First-principles data

Formula	Symmetry	Theory	Result
PaNpO<sub>6</sub>	I4/mmm	r2SCAN	mean Bader basin volume (Pa) 16.7 Å³; mean Bader basin volume (Np) 13.6 Å³; mean Bader basin volume (O) 17.6 Å³
Sc<sub>12</sub>Ni<sub>6</sub>Ga	Im-3	r2SCAN	mean Bader basin volume (Sc) 14.0 Å³; mean Bader basin volume (Ni) 24.0 Å³; mean Bader basin volume (Ga) 37.8 Å³
PdGaCrO<sub>6</sub>	P4<sub>2</sub>nm	r2SCAN	mean Bader basin volume (Pd) 10.6 Å³; mean Bader basin volume (Ga) 6.8 Å³; mean Bader basin volume (Cr) 6.4 Å³; mean Bader basin volume (O) 10.9 Å³
La3RhPd	P-1	r2SCAN	mean Bader basin volume (La) 28.4 Å³; mean Bader basin volume (Rh) 29.3 Å³; mean Bader basin volume (Pd) 30.4 Å³
C<sub>8</sub>H<sub>4</sub>N<sub>8</sub>	P2<sub>1</sub>	r2SCAN+rVV10	mean Bader basin volume (C) 9.8 Å³; mean Bader basin volume (H) 6.6 Å³; mean Bader basin volume (N) 13.4 Å³
Ti<sub>6</sub>Rh<sub>5</sub>Ge	Immm	r2SCAN	mean Bader basin volume (Ti) 10.0 Å³; mean Bader basin volume (Rh) 19.8 Å³; mean Bader basin volume (Ge) 18.7 Å³
K<sub>2</sub>AgAuH<sub>6</sub>	I4/mmm	r2SCAN	mean Bader basin volume (K) 20.6 Å³; mean Bader basin volume (Ag) 24.4 Å³; mean Bader basin volume (Au) 25.6 Å³; mean Bader basin volume (H) 8.7 Å³
V<sub>12</sub>FeGa<sub>3</sub>	Pmmm	r2SCAN	mean Bader basin volume (V) 12.0 Å³; mean Bader basin volume (Fe) 16.1 Å³; mean Bader basin volume (Ga) 17.0 Å³
AgAu<sub>6</sub>Al<sub>2</sub>	C2/m	r2SCAN	mean Bader basin volume (Ag) 17.6 Å³; mean Bader basin volume (Au) 23.3 Å³; mean Bader basin volume (Al) 6.3 Å³
CaCo<sub>3</sub>Ga<sub>2</sub>	P6/mmm	r2SCAN	mean Bader basin volume (Ca) 12.8 Å³; mean Bader basin volume (Co) 15.6 Å³; mean Bader basin volume (Ga) 15.6 Å³
Mg8InSn4	Pm-3m	r2SCAN	mean Bader basin volume (Mg) 8.5 Å³; mean Bader basin volume (In) 31.8 Å³; mean Bader basin volume (Sn) 57.1 Å³
NiSc<sub>6</sub>Br<sub>10</sub>	P-1	r2SCAN+rVV10	mean Bader basin volume (Ni) 27.8 Å³; mean Bader basin volume (Sc) 11.5 Å³; mean Bader basin volume (Br) 34.5 Å³